Simulation summary

PBE0@PBE predicts that an atomically thin sheet of In8 S1 Se5 Te2 (#6) (1L) has an electron affinity (EA) of 3.7 eV.
HSE06 gives an atomically thin sheet of Hf2 S5 Se3 Zr2 an electron affinity (EA) of 5.0 eV.
HSE06@PBE predicts that a (100) slab of Al1 Ga1 N2 (#31) (7.9 Å thick) has an electron affinity (EA) of 3.3 eV.
PBEsol predicts that the (010) surface of HfZrS4 (P21/c) (9.4 Å film) has an electron affinity (EA) of 5.6 eV.